According to DFT (r2SCAN), a Ga atom (bonded to 5 O; 2.41 Å from the defect) at an O vacancy (charge 0; the missing O was bonded to 4 Ga; nearest metals Ga at 1.5 Å, Ga at 2.0 Å, Ga at 2.3 Å, Ga at 2.4 Å and Ga at 3.3 Å) in non-crystalline In-Ga oxide of metal composition In:Ga = 1:5 (remark: such values missed their lab check; a learned potential made the glass) has a ⁷¹Ga quadrupole coupling constant (C_Q) of -13.7 MHz and an asymmetry parameter η of the electric field gradient tensor of 0.50.
At the HSE06 on r²SCAN geometries level, a Ga atom (neighbours O at 1.80, 1.81 and 1.82 Å; H at 1.66 Å; nearest metal Ga at 3.06 Å; 1.66 Å from the defect) at an O vacancy holding one H (charge +1; as H on metal; the missing O was bonded to 3 Ga and 1 Zn; nearest metals Ga at 1.7 Å, Ga at 2.1 Å, Ga at 2.3 Å, Zn at 2.8 Å and Ga at 3.5 Å) in non-crystalline Ga-Zn oxide of metal composition Ga:Zn = 5:1 (remark: such values missed their lab check; a learned potential made the glass) shows a ⁷¹Ga quadrupole coupling constant (C_Q) of 15.7 MHz and an asymmetry parameter η of the electric field gradient tensor of 0.56.